First-principles data

* Li4UO5 in I4/m, +2.25% biaxial strain in the (001) plane: DFT (PBEsol) (remark: without LO-TO splitting) highest optical phonon frequency at Γ 690 cm⁻¹
* Pb5Se5Te in C2/m: DFT (r2SCAN) ⟨dNN⟩ (Te site, 6-fold coordination) 3.162 Å
* HfTiSn2S8 in P3m1: r2SCAN+D3(BJ) unit-cell parameter a 3.593 Å, length of lattice vector c 23.45 Å, ρ 4.562 g/cc, average nearest-neighbour interatomic distance 2.523 Å
* CrTa4NbC6 in P2/m: DFT (PBEsol) DOS within ~0.4 eV of EF 0.382 states/eV per atom, spin polarization P close to the Fermi level 7.80 %, isotropic shear modulus μ (Hill approximation) 211.6 GPa, Young's modulus E in the Hill approximation 518.8 GPa, largest single-site spin moment (m_max) 1.568 Bohr magnetons, Poisson's ratio (Voigt–Reuss–Hill average) 0.226